Computed values

With r²SCAN, we obtain for a (110)-oriented surface of LiMnNiGe [F-43m] a surface energy per unit area of 1.26 J/m².

With r2SCAN+rVV10, we obtain for the (011) surface of BiPaCl8 [Pnma] a surface energy per unit area of 0.14 J/m².

Calculations on the (21-30) surface of Y3SiN4F [P63mc] with r²SCAN yield a surface energy per unit area of 1.44 J/m².

With r²SCAN, we obtain for a (10-13)-oriented surface of HfNbMn3Al [P6_3mc] a surface energy per unit area of 2.26 J/m².

With r²SCAN, we obtain for a (001)-oriented surface of Sc29Ta8Ag38Al5 [P4/mmm] a surface energy per unit area of 1.45 J/m².

With r²SCAN, we obtain for a (112)-oriented surface of SrLaYHfO6 [P2_1] a surface energy per unit area of 1.31 J/m².

Calculations on a (112)-oriented surface of LaCo2 [I4_1/amd] with r²SCAN yield a surface energy per unit area of 1.12 J/m².

As measured, CdO (Fm-3m) has a mean surface energy of 0.5 J/m² (rough surface enthalpy from heat of dissolution of powder, heat of solution calorimetry). Calculations on a (11-20)-oriented surface of wurtzite CdO with r²SCAN yield a surface energy per unit area of 0.96 J/m².

With r²SCAN, we obtain for a (11-1)-oriented surface of B2S3 [Cc] a surface energy per unit area of 0.08 J/m².

With r²SCAN, we obtain for a (11-21)-oriented surface of V2Cr2GaAl [P3m1] a surface energy per unit area of 2.26 J/m².

With r2SCAN+U+rVV10, we obtain for a (100)-oriented surface of CdMnGeO4 [Pnma] (another cut) a surface energy per unit area of 1.63 J/m².

With r²SCAN, we obtain for a (10-11)-oriented surface of Y2ZrBi2Se [P6_3/mmc] (remark: perhaps lowered by a distortion) a surface energy per unit area of 0.92 J/m².

Calculations on a (100)-oriented surface of C9S [C2/m] with r2SCAN+rVV10 yield a surface energy per unit area of 0.18 J/m².

Calculations on a (001)-oriented surface of KSr2RuNb2O9 [P2/m] with GGA-PBEsol yield a surface energy per unit area of 1.20 J/m².

Calculations on a (001)-oriented surface of LuYCo2C2 [P-4m2] with r²SCAN yield a surface energy per unit area of 2.10 J/m².

In experiments on TiO2 (rutile, P42/mnm), the mean surface energy is 2.2 J/m² (surface enthalpy). With r²SCAN, we obtain for a (212)-oriented surface of TiO2 [P4_2/nmc] a surface energy per unit area of 0.93 J/m².

Calculations on a (111)-oriented surface of KBaNbMoO6 [Fddd] with r²SCAN yield a surface energy per unit area of 1.27 J/m².

With r²SCAN, we obtain for the (11-20) surface of Mn2Co3 [R-3m] a surface energy per unit area of 2.30 J/m².

With r2SCAN+U, we obtain for a (010)-oriented surface of FeF3 [P2_1/m] (remark: may be polar) a surface energy per unit area of 0.75 J/m².

With r²SCAN, we obtain for a (01-12)-oriented surface of PtGaAl [R-3m] a surface energy per unit area of 1.12 J/m².

Calculations on the (0001) surface of Tl6Se2S [P-3] with r2SCAN+rVV10 yield a surface energy per unit area of 0.21 J/m².

Calculations on a (100)-oriented surface of Rh3O4F [Cm] with r²SCAN (remark: may be polar) yield a surface energy per unit area of 0.54 J/m².

Calculations on a (10-12)-oriented surface of Li3YMn2Zr2N6 [P3m1] with r²SCAN yield a surface energy per unit area of 1.30 J/m².

With r²SCAN, we obtain for a (023)-oriented surface of MnFeAs [Cmc2_1] a surface energy per unit area of 1.03 J/m².